DFT results

Crystal, System, Functional, Remark, Result
the reaction SiCl2SiCl3* → SiCl3* + SiCl2* on Si-terminated IrSi(011) (axes b < a < c), -, r2SCAN+rVV10//rev-vdW-DF2, not checked against measurements, "reaction energy E_rxn, non-interacting separate adsorbates -1.53 eV"
amorphous SiO2 surface bearing 4.1 OH groups per nm², "reaction OH* + phenol → OPh* + H2O, 1.45 nm² cell", rev-vdW-DF2//r2SCAN+rVV10, not checked against measurements; one patch of a glass that a learned potential made; the slab has a lower form, "ΔEr for forming the adsorbed products from the non-interacting reactants -0.60 eV; reaction energy including product desorption, relative to the separated reactants -0.07 eV; E_des of the gaseous product 0.53 eV"
amorphous HfO2 surface bearing 6.7 OH groups per nm², "reaction Hf(NEtMe)4 → HfC12H32N4(H)* (in which the surface's O-H bond parts, with what it took from the surface in brackets; Hf(NEtMe)4 = tetrakis(ethylmethylamido)hafnium) at a full inhibitor layer of (dimethylamino)trimethylsilane (bound by SiMe3(NMe2) + H* → SiC3H9* + C2H7N; 2.5 per nm²), less one molecule per cell,, 1.19 nm² cell", rev-vdW-DF2//r2SCAN+rVV10, "not checked against measurements; a product has no bond to the surface, and might desorb; one patch of a glass that a learned potential made", ΔEr for forming the adsorbed products from the non-interacting reactants -0.84 eV
the reaction H2O* + I* → HI* + OH* on Ni(111), -, r2SCAN+rVV10//rev-vdW-DF2, not checked against measurements, "reaction energy E_rxn, non-interacting separate adsorbates 1.52 eV"
the reaction Al(EtCp)I* → Al(EtCp)* + I* on Al/Ni-terminated NiAl(110), -, RPBE//rev-vdW-DF2, this method puts whole depositions too far uphill, "reaction energy E_rxn, non-interacting separate adsorbates -0.70 eV"
"GaN (11-20) surface, otherwise clean", "reaction H* + H* → H2(g) (recombinative desorption) at two bonded surface atoms (Ga-H and N-H), 1.14 nm² cell", rev-vdW-DF2//r2SCAN+rVV10, not checked against measurements, "E_rxn to fully separated products 1.07 eV; E_rxn, adsorbed final state, no desorption 0.99 eV; desorption energy of the gas-phase product 0.09 eV"
elementary step CH3CH2CH2C* → CH3CH2CHC* + H* at the Co/Si-terminated (100) surface of CoSi, -, r2SCAN+rVV10//rev-vdW-DF2, not checked against measurements; the slab's lower magnetic state isn't used, "reaction energy E_rxn, non-interacting separate adsorbates 0.50 eV"
the reaction AlF* + H* → Al* + HF* on Ru(0001), -, optB88-vdW//rev-vdW-DF2, this method puts whole depositions too far uphill, "reaction energy E_rxn, non-interacting separate adsorbates 2.44 eV"
clean copper (111) surface, "reaction [C4H9S]* + Hf(NEtMe)4 → NEtMe* + [C4H9S]Hf(NEtMe)3* (Hf(NEtMe)4 = tetrakis(ethylmethylamido)hafnium) at a full inhibitor layer of butanethiol (bound by BuSH → C4H9S* + ½ H2; 6.1 per nm²), 1.48 nm² cell", r2SCAN+rVV10, "not checked against measurements; a product has no bond to the surface, and might desorb; a surface atom is drawn up, over an unknown barrier", ΔEr for forming the adsorbed products from the non-interacting reactants 2.14 eV
Ni(CO)3* → Ni(CO)2* + CO* on Ni-terminated δ-Ni2Si(100) (b < a < c), -, rev-vdW-DF2, this method puts whole depositions too far uphill, "reaction energy E_rxn, non-interacting separate adsorbates -0.22 eV"
MoH(CO)3* → MoH(CO)2* + CO* on Mo(110), -, RPBE//rev-vdW-DF2, this method puts whole depositions too far uphill, "reaction energy E_rxn, non-interacting separate adsorbates -0.38 eV"
surface reaction WBr5(ads) + Zn(ads) → WBr4(ads) + ZnBr(ads) on W(110), -, RPBE//rev-vdW-DF2, this method puts whole depositions too far uphill, "reaction energy E_rxn, non-interacting separate adsorbates -0.57 eV"
a-Si3N4 surface bearing 4.3 NH2 groups and 4.3 NH groups per nm², "reaction AsH3 → AsH2* + H* (with the H going to the surface's N, opening one of the surface's Si-N bonds), 1.16 nm² cell", ωB97M-V//r2SCAN+rVV10, not checked against measurements; its edge-sharing tetrahedra may be unusually reactive; one patch of a glass that a learned potential made; the slab has a lower form, ΔEr for forming the adsorbed products from the non-interacting reactants -0.10 eV
"Si(100)-(2×1), with one OH and one H on each dimer, and every OH on the same side of the row", "reaction O-H* + MoO2Cl2 → O-MoOCl2(OH)*, 1.18 nm² cell", HSE06-D3(BJ)//r2SCAN+rVV10, not checked against measurements, ΔEr for forming the adsorbed products from the non-interacting reactants -0.97 eV
reaction NH* + O* → OH* + N* on Si-terminated ZrSi2(021) (axes c < a < b), -, RPBE//rev-vdW-DF2, not checked against measurements, "reaction energy E_rxn, non-interacting separate adsorbates 0.60 eV"
surface reaction IrF6(ads) + Si(ads) → IrF5(ads) + SiF(ads) on Ir(111), -, rev-vdW-DF2, this method puts whole depositions too far uphill, "reaction energy E_rxn, non-interacting separate adsorbates -2.69 eV"
the reaction SiI3N(C(CH3)(NCH(CH3)2))(CH(CH3)2)* → SiI2N(C(CH3)(NCH(CH3)2))(CH(CH3)2)* + I* on Si-terminated CoSi2(111), -, RPBE//rev-vdW-DF2, "not checked against measurements; a lower, chelated state may have been missed", "reaction energy E_rxn, non-interacting separate adsorbates -1.16 eV"
reaction MoH(Cp)* → MoH* + (Cp)* on Si-terminated hexagonal MoSi2(10-11), -, rev-vdW-DF2, this method puts whole depositions too far uphill, "reaction energy E_rxn, non-interacting separate adsorbates 2.40 eV"
dechlorination step TiCpCl3* + AlH2* → TiCpCl2* + AlH2Cl* on the Al termination of Al3Ti(110), -, r2SCAN+rVV10//rev-vdW-DF2, this method puts whole depositions too far uphill; may include the slab's own magnetism, "reaction energy E_rxn, non-interacting separate adsorbates -1.24 eV"
elementary step SiCl3F* → SiCl3* + F* at the Ni/Si-terminated (111) surface of NiSi, -, optB88-vdW//rev-vdW-DF2, not checked against measurements, "reaction energy E_rxn, non-interacting separate adsorbates -1.27 eV"
surface reaction Ti(N(CH3)2)(NH3)(ads) → Ti(NH3)(ads) + N(CH3)2(ads) on TiN(100) with mixed N/Ti termination, -, optB88-vdW//rev-vdW-DF2, this method puts whole depositions too far uphill, "reaction energy E_rxn, non-interacting separate adsorbates 1.31 eV"
SiH3SiHSiH3* dissociation to SiH3SiH* + SiH3* on NiSi2(111)-Si, -, rev-vdW-DF2, not checked against measurements, "reaction energy E_rxn, non-interacting separate adsorbates -0.30 eV"
clean GaSb(110), "reaction In (adatom) + Ga (top layer) → In (top layer) + Ga (adatom) (an adatom's exchange into the top layer), 1.58 nm² cell", HSE06-D3(BJ)//r2SCAN+rVV10, not checked against measurements, reaction energy 0.30 eV
amorphous TiO2 with 4.1 OH per nm², "reaction C4H12NOSi* + H2O → C4H13NOSi + OH* at a full inhibitor layer of bis(dimethylamino)dimethylsilane (bound by SiMe2(NMe2)2 + H* → SiC4H12N* + C2H7N; 2.0 per nm²), 1.46 nm² cell", HSE06-D3(BJ)//r2SCAN+rVV10, r2SCAN+rVV10 missed its lab check on layers' densities and losses; one patch of a glass that a learned potential made, "ΔEr for forming the adsorbed products from the non-interacting reactants -0.39 eV; reaction energy including product desorption, relative to the separated reactants 1.24 eV; E_des of the gaseous product 1.62 eV"